First-principles data

GAM gives F substituting for S in NbS (space group P3m1) (1 in 18) a density of states within about 0.4 eV of the Fermi energy of 0.668 states/eV per atom. r²SCAN predicts that Sb substituting for Si in AuAg2SiSe4 (space group I-42m) (1 in 4) has a density of states within about 0.4 eV of the Fermi energy of 0.451 states/eV per atom.